Calculated properties

When AlCa2Cu3Ga4 (No. 115) is calculated with DFT-r2SCAN, the modulus of rigidity is 37.0 GPa, the elastic modulus is 95.9 GPa, the Poisson's ratio is 0.29, the mass density is 5.37 g/cm3, the K is 77.3 GPa and the universal anisotropy index A^U is 0.33.
When Mg5PdSn (No. 123) is calculated with DFT-r2SCAN, the unscreened Drude plasma energy is 5.26 eV, the smallest eigenvalue of the unscreened plasma frequency tensor is 5.11 eV, the lowest plasmon energy ħω_pl is 12.30 eV, the localized surface plasmon resonance quality factor −ε_1/ε_2 at 633 nm is 0.00, the solar absorptivity of the opaque material is 37 % and the visible light transmittance of a 10 nm film is 22 %.